Calculated properties

With HSE06, we obtain for Al3 In1 N8 Si2 Zn2 in No. 5 an energy of mixing from ZnAl2SiN4 and ZnIn2SiN4 in the I-42m structure of 15.31 meV/atom.